Ruddlesden-Popper Ba2SnO4 (space group I4/mmm); PBEsol0; theoretical widest gap in the density of states around EF 5.355 eV; theoretical occupied-unoccupied gap 5.355 eV